O vacancy decorated with 2 H near the interface of amorphous HfO2 on amorphous SiO2 (model no. 2), d_int = 0.3 Å (in a-HfO2, from interface #1) by DFT (r2SCAN) (remark: one site in one model; a metastable level in HSE06; includes a wider rearrangement of the stack; its depth differs with its charge; the same calculation in HSE06 missed its lab check) => transition level above valence band of amorphous HfO2 (+2/+1) 3.71 eV
interstitial oxygen near the interface between amorphous HfO2 and the underlying amorphous Al2O3, layer: amorphous HfO2, distance from interface 1: 3.1 Å, bonded atoms: 2 Hf + 1 O (charge +2), 3 Hf (charge -2) by HISS (remark: one site in one model; a metastable level in HSE06; not converged with the cell's size; the same calculation in HSE06 missed its lab check) => transition level above valence band of amorphous HfO2 (+2/+1) 1.40 eV